Calculated properties

LaBr3 (space group Cmcm) | r2SCAN+rVV10 | average Bader charge of La: 2.01 e | average Bader charge of Br: -0.67 e
C16H18FNO2 (space group C2, monoclinic) | r2SCAN+rVV10 | average Bader charge of C: 0.13 e | average Bader charge of H: 0.13 e | average Bader charge of O: -1.29 e | average Bader charge of N: -1.20 e | average Bader charge of F: -0.69 e
Cu2CdI4 (space group P-42m, tetragonal) | r2SCAN+rVV10 | average Bader charge of Cu: 0.38 e | average Bader charge of Cd: 0.80 e | average Bader charge of I: -0.39 e
Ba4Pt3Ga (space group Pmm2, orthorhombic) | r²SCAN | average Bader charge of Ba: 1.19 e | average Bader charge of Pt: -1.41 e | average Bader charge of Ga: -0.52 e
Sc2CoPt (space group P4/mmm) | r²SCAN | average Bader charge of Sc: 1.57 e | average Bader charge of Co: -1.08 e | average Bader charge of Pt: -2.06 e
SrCaRhSi (space group R3m, rhombohedral) | r2SCAN+rVV10 | average Bader charge of Sr: 1.06 e | average Bader charge of Ca: 0.88 e | average Bader charge of Rh: -1.74 e | average Bader charge of Si: -0.20 e
HfRuC (space group P-62m, hexagonal) | r²SCAN | average Bader charge of Hf: 1.83 e | average Bader charge of Ru: -0.38 e | average Bader charge of C: -1.46 e
Cs2CuRuCl6 (space group P-3m1, trigonal) | r2SCAN+rVV10 | average Bader charge of Cs: 0.88 e | average Bader charge of Cu: 0.78 e | average Bader charge of Ru: 1.13 e | average Bader charge of Cl: -0.61 e
Ni9SnGe2 (space group P4/mmm) | r²SCAN | average Bader charge of Ni: -0.11 e | average Bader charge of Sn: 0.60 e | average Bader charge of Ge: 0.21 e
K4Tl3Cl8 (space group C2/m, monoclinic) | r2SCAN+rVV10 | average Bader charge of K: 0.84 e | average Bader charge of Tl: 0.81 e | average Bader charge of Cl: -0.73 e
ZrB12 (space group Fm-3m, cubic) | r²SCAN | average Bader charge of Zr: 2.00 e | average Bader charge of B: -0.17 e
ScHf2P (space group Cmcm, orthorhombic) | r²SCAN | average Bader charge of Sc: 1.34 e | average Bader charge of Hf: 0.35 e | average Bader charge of P: -2.04 e